Calculated properties

We ran r2SCAN+rVV10 on r2SCAN geometries on an extra Ni atom in amorphous SrTiO3 (Fermi level at mid-gap) (remark: not checked against measurements; a learned potential made the glass) and found that its charge state with the lowest formation energy is 2 e.